According to DFT (r2SCAN), Nb₃MnFe₈ (R3m) has a formation energy per atom of -0.05 eV per atom.
According to DFT (r2SCAN), SrPoO₃ (P2₁/c) has a formation energy per atom of -1.96 eV per atom.
At the r2SCAN+rVV10 level, Rb₄Ce₃PaS₈ (R3̄m) shows a formation energy per atom of -2.01 eV per atom.
At the DFT (r2SCAN) level, AuZn₆Ga (P1̄) shows a formation energy per atom of -0.03 eV per atom.
At the DFT (r2SCAN) level, Cs2Pb3F8 (C2/m) shows a formation energy per atom of -2.60 eV per atom.
According to r2SCAN+rVV10, (BBrCl₂)(BBr₃) (Pm) has a formation energy per atom of -0.76 eV per atom.
At the DFT (r2SCAN) level, La₂CeYN₄ (P2/m) shows a formation energy per atom of -1.66 eV per atom.
According to DFT (r2SCAN), Er2Co3Ge5 (C2/c) has a formation energy per atom of -0.53 eV per atom.
According to DFT (r2SCAN), Fe₃Rh₂Pd₃ (Pmmm) has a formation energy per atom of -0.12 eV per atom.
At the DFT (r2SCAN) level, Y₃CoAg (P1̄) shows a formation energy per atom of -0.12 eV per atom.
According to r2SCAN+U, Ni2ScTaO6 (R3) has a formation energy per atom of -2.60 eV per atom.
At the DFT (r2SCAN) level, Cs2SiH4F2 (C2/m) shows a formation energy per atom of -1.30 eV per atom.
At the DFT (r2SCAN) level, Zn₂Ga₅Al (Immm) shows a formation energy per atom of 0.12 eV per atom.
At the DFT (r2SCAN) level, Zn₄ZrTiO₈ (C2/m) shows a formation energy per atom of -2.38 eV per atom.
According to DFT (r2SCAN), Zr₅Ni₂Rh (I4/mcm) has a formation energy per atom of -0.41 eV per atom.
At the r2SCAN+rVV10 level, C12H20ClN5 (P-1) shows a formation energy per atom of -0.14 eV per atom.